crystal	space group	case	functional	remark	result
titanium chloride (TiCl$_4$)	P2$_1$/c	-	rev-vdW-DF2	not checked against measurements; has imaginary modes	formation free energy at 200 °C including harmonic vibrational contributions, with solid Ti and Cl$_2$ gas at 1 bar as reference states -1.461 eV per atom; formation free energy at 300 °C including harmonic vibrational contributions, with solid Ti and Cl$_2$ gas at 1 bar as reference states -1.407 eV per atom; formation free energy at 400 °C including harmonic vibrational contributions, with solid Ti and Cl$_2$ gas at 1 bar as reference states -1.354 eV per atom
a-In–Ga–Zn–O with cation ratio In:Ga:Zn = 2:2:1	-	O atom (neighbours Ga at 1.88 Å (which has 5 O), In at 2.09 Å (5 O), In at 2.23 Å (6 O)), no defects, quench #1, broadening = 1 eV, energy calibrated to expt. ZnO peak	LAK with a full core hole on r²SCAN geometries	not checked against measurements; a learned potential made the glass	O K-edge σ$_{abs}$ at peak 1 of 2 0.91 Mb; absolute height of the 2nd of 2 peaks in the oxygen K-edge absorption spectrum 0.81 Mb